DFT results

DFT (r2SCAN) run on Cs2Sb3O13P3 in P-1, no. 2 finished: upper limit of the phonon spectrum = 1179 cm^-1, highest LO phonon frequency at Γ = 1179 cm^-1, phonon band center = 414 cm^-1, Debye characteristic temperature from the first moment of the phonon spectrum = 794 K, largest gap in the phonon spectrum = 169 cm^-1, zero-point energy correction = 76.9 meV/atom
DFT (r2SCAN) run on RbBa2N15 in P2/c, no. 13 finished: upper limit of the phonon spectrum = 2209 cm^-1, highest LO phonon frequency at Γ = 2208 cm^-1, phonon band center = 535 cm^-1, Debye characteristic temperature from the first moment of the phonon spectrum = 1026 K, largest gap in the phonon spectrum = 706 cm^-1, zero-point energy correction = 99.4 meV/atom